[DFT (r2SCAN)] amorphous gallium-zinc oxide (1:5 Ga:Zn), O atom (bonded to 1 Ga and 3 Zn; 3.69 Å from the defect) at an O vacancy holding two H (charge +2; as one H on metal and a hydroxyl; the missing O was bonded to 1 Ga and 3 Zn; nearest metals Ga at 1.7 Å, Zn at 2.1 Å, Zn at 2.1 Å, Zn at 2.3 Å and Zn at 3.4 Å) (remark: not checked against measurements; a learned potential made the glass; without the cell's charged background, about 0.2 eV higher per unit of positive charge; with the core hole its sign may differ): O 1s binding energy shift in the initial-state approximation, relative to the O mean in the pristine film = -0.05 eV, defect-induced initial-state shift in the O 1s binding energy of the same atom = -0.10 eV